| compound | symmetry | system | functional | calculated band gap [eV] | experiment |
|---|---|---|---|---|---|
| ScGeBiTe4 | - | sheet, +1.5% biaxial strain in its plane | HSEsol | 1.16 | - |
| A15 Nb₃Pt | Pm3̄n, cubic | -2% biaxial strain parallel to (110) | PBEsol | 0.00 | unstrained Nb3Pt (A15, Pm-3n): band gap 0 eV (a metal, no gap) |